Simulation summary

At the DFT (LDA) level, VSn₃Se₈ (space group P-3m1, No. 164) (remark: doubtful: it includes the strain energy of another functional's geometry) shows an excess enthalpy over a mechanical mixture of P-3m1 SnSe₂ and P-3m1 VSe₂ of 59.52 meV per atom.